{"compound": "Li2Mo2O7", "space_group": "C2/c", "method": "r²SCAN+U+rVV10", "enthalpy of formation [eV atom⁻¹]": -2.08}
{"compound": "triclinic VAsO4", "space_group": "#2", "method": "r2SCAN", "mean atomic volume [Å³ per atom]": 17.1}
{"compound": "tetragonal TiZn2Ga", "space_group": "#123", "system": "no spin", "method": "r2SCAN", "mean atomic volume [Å³ per atom]": 14.7}
{"compound": "hexagonal WMo2C3", "space_group": "#189", "method": "r2SCAN", "incompressibility [GPa]": 377}